Calculated properties

At the r2SCAN+rVV10 with HSE06 band edges level, O on Te's site in GeNb2Te4 [P21/c] (site 4e at 0.37 0.74 0.12, in the growth that favours it most) shows a formation energy with Fermi level in mid gap of 2.20 eV.

According to HSE, the O–Si complex (O(P)–Si(Ga)) in zinc blende GaP (remark: O_P–Si_Ga(-2) has rearranged away from the named sites; shallow levels aren't counted) has a lowest stable charge of -2 e.

According to HSE, the (010) surface of CuSiF6·4H2O [P21/c] (ending in H over H and O, from the bulk band edges) has an ionization potential of 8.03 eV.

At the r2SCAN with HSE06 band edges level, a vacancy on the O sublattice (V(O)) in BaO3Sn2 [C2/c] (site 4e at 0 0.63 0.25) (remark: further charges may be stable) shows a transition level above valence band (+2/+1) of 0.18 eV, a transition level below conduction band (+2/+1) of 1.54 eV, a transition level above valence band (+1/0) of 0.57 eV and a transition level below conduction band (+1/0) of 1.16 eV.

According to r2SCAN+rVV10, CoIrSi2Sr2 [P-4m2] has a theoretical band gap of 0.00 eV.

According to r2SCAN with HSE06 band edges, F on the O site (F(O)) in O2Ti(B) (site 4i at 0.13 0 0.5) (remark: further charges may be stable) has a transition level above valence band (+1/0) of 3.85 eV and a transition level below conduction band (+1/0) of 0.53 eV.

According to r2SCAN with HSE06 band edges, Al on Si's site in Cu2CdSiSe3S [Cm] (in the growth that favours it most) has a formation energy with Fermi level in mid gap of 0.43 eV.

According to r2SCAN+rVV10, the (10-14) facet of RbS2Y [R-3m] (S termination above RbY) has an outer atoms move out from slab middle (S) of -0.01 Å.

At the r2SCAN+rVV10 with HSE06 band edges level, a vacancy on the Se sublattice (V(Se)) in AsKLi2Se4 [I-42m] (remark: further charges may be stable) shows a zero phonon line (electron capture at charge +1) of 1.44 eV, a relaxation energy (electron capture at charge +1) of 0.63 eV, a mean phonon energy (electron capture at charge +1) of 26 meV, a lower bound on the Huang Rhys factor (electron capture at charge +1) of 24.2, a classical barrier to nonradiative capture (electron capture at charge +1) of 0.26 eV and an emission peak if radiative (electron capture at charge +1) of 0.81 eV.

At the HSE level, the (112) facet of Ba2CuO6W [I4/mmm] (a half layer of O termination above O and Ba2CuWO2, from the bulk band edges) shows an electron affinity of 3.34 eV.

At the r²SCAN level, the (001) surface of SmAsS [Pnma] (ending in SmS over As) shows an outer atoms move out from slab middle (S) of 0.01 Å and an outer atoms move out from slab middle (Sm) of -0.23 Å.

According to r²SCAN, the N–vacancy complex (N(O)–V(Ga)) in GaInO4Zn [P2/m] (an ordered alloy) (remark: the host may rearrange around N_O–v_Ga(+1); the host may rearrange around N_O–v_Ga(0)) has a transition level above valence band (+1/0) of 1.27 eV.

At the r²SCAN level, the (210) facet of BaCrO4 [Pnma] (O termination above O and BaCrO2, from the bulk band edges) shows an ionization potential of 8.01 eV.

According to r2SCAN with HSE06 band edges, a Ba-on-Sn antisite defect (Ba(Sn)) in perovskite BaO3Sn (remark: further charges may be stable) has a unpaired electrons (charge +2) of 2, a unpaired electrons (charge 0) of 0.00, a unpaired electrons (charge -1) of 1 and a unpaired electrons (charge -2) of 0.00.

At the r2SCAN+rVV10 with HSE06 band edges level, Cr on the Ga site (Cr(Ga)) in Ga4GeSb2Te [I-42m] shows a zero phonon line (electron capture at charge 0) of 0.47 eV, a relaxation energy (electron capture at charge 0) of 0.13 eV, a mean phonon energy (electron capture at charge 0) of 18 meV, a lower bound on the Huang Rhys factor (electron capture at charge 0) of 7.4, a classical barrier to nonradiative capture (electron capture at charge 0) of 0.21 eV and an emission peak if radiative (electron capture at charge 0) of 0.33 eV.

According to r²SCAN, the (101) facet of GeRhTm [Pnma] (Tm2Ge termination above Rh) has a tensile surface stress averaged over directions of 0.7 N/m.

According to r²SCAN, the (001) facet of LaNiRuSi2 [I-4m2] (a half layer of La termination above Si) has a tensile surface stress averaged over directions of 1.1 N/m.

According to r2SCAN with HSE06 band edges, F on the O site (F(O)) in CrVO4-type InO4P [Cmcm] (site 8f at 0 0.25 0.06) (remark: further charges may be stable) has a transition level above valence band (+1/0) of 3.64 eV and a transition level below conduction band (+1/0) of 0.82 eV.

According to r2SCAN+rVV10, INTh [P4/nmm] has an exfoliation energy of 17.5 meV/Å², an exfoliation energy of 49 meV/atom and a layer ionisation energy of 6.18 eV.

At the r2SCAN+rVV10 with HSE06 band edges level, F on the Se site (F(Se)) in AuBaLaSe2Te [Cmcm] (in the growth that favours it most) shows a formation energy with Fermi level in mid gap of 2.00 eV.

At the DD-RSH-CAM level, interstitial Cr in Dy2O3 [Ia-3] (remark: further charges may be stable) shows a zero phonon line (hole capture at charge +2) of 3.99 eV, a relaxation energy (hole capture at charge +2) of 2.10 eV, a mean phonon energy (hole capture at charge +2) of 52 meV, a lower bound on the Huang Rhys factor (hole capture at charge +2) of 40.8, a classical barrier to nonradiative capture (hole capture at charge +2) of 0.43 eV and an emission peak if radiative (hole capture at charge +2) of 1.89 eV.

At the r²SCAN level, a neutral vacancy on the Mn sublattice (V(Mn)) in BaLa2MnS5 [I4/mcm] (Mn-rich) shows a defect formation energy of 3.53 eV.

At the r²SCAN level, vacancy-mediated vanadium diffusion on the Ti sublattice in C54 Si2Ti [Fddd] shows a migration barrier (along [0 1 1]) of 4.16 eV, a top of the highest hop in which the guest moves of 4.16 eV and a upper bound on the migration barrier (in all three dimensions) of 4.53 eV.

At the HSE level, the (110) surface of La2Si2O7 [C2/m] (ending in 2 O over La, from the bulk band edges) shows an ionization potential of 6.76 eV.